DFT results

Q: What does r²SCAN+rVV10 give for a C atom (bonded to H, 2 C and Mg; one of 2 alike) of intact adsorbed MgCp2 on bare a-InGaZnO4 (coverage 0.86 per nm²) (remark: one small patch, and a learned potential made the glass; partly dissociated, with a bond stretched by over 18%; at best metastable, as a reacted form is lower)?
A: The bond length C-H is 1.09 Å, the shortest bond length C-C is 1.41 Å, the longest bond length C-C is 1.42 Å, the bond length C-Mg is 2.40 Å and the height above the adsorbate-free surface's top heavy atom is 1.1 Å.

Task: estimate the rev-vdW-DF2//r²SCAN+rVV10 result for the reaction O-H* + MoOF4 → O-MoOF3* + HF on methylated amorphous SiO2 (a model of SiOCH), with 2.8 Si-CH3 and 1.4 OH per nm² (1.45 nm² cell) (remark: not checked against measurements; one patch of a glass that a learned potential made; the slab may have a lower form).
Answer: reaction energy (from the separated reactants to the adsorbed products) -0.47 eV, reaction energy (from the separated reactants to the separated products) -0.02 eV and desorption energy of the gaseous product 0.46 eV